{"formula": "zinc tetracyanoplatinate", "sg": "P4₂/mcm", "case": "(100)-oriented surface, terminated by a half-occupied layer of Zn over 2 N", "xc": "r²SCAN", "outer atoms move out from slab middle (Zn) [Å]": -0.16}
{"formula": "NiIr₃O₆", "sg": "P2/m", "case": "(111̄)-oriented surface, terminated by O over 2 O", "xc": "r²SCAN", "outer atoms move out from slab middle (O) [Å]": 0.06}